AgAl3 intermetallic [P4/mmm] (-2% (001) biaxial strain) was studied in GGA-PBE, where its lowest optical phonon at the zone centre (negative if imaginary) equals 69.80 cm⁻¹.
CSi3 [R3m] was studied in CHGNet 0.3.0 (machine-learned potential), where its lowest optical phonon at the zone centre (negative if imaginary) equals 118.0 cm⁻¹.